formula & case & method & remark & binding energy to the surface (negative if bound) [eV] \\
\hline
AlMe2Cl adsorbed on α-cristobalite SiO2(101) with 4.9 OCH3 per nm² & non-dissociative adsorption, θ = 0.61 nm⁻² & HSE06-D3//r2SCAN+rVV10 & not checked against measurements; distant slab atoms move, so it may depend on the cell's size; counts from the monomer, though the vapour can be largely dimers; at best metastable, as a reacted form is lower in r2SCAN+rVV10 & -1.20 \\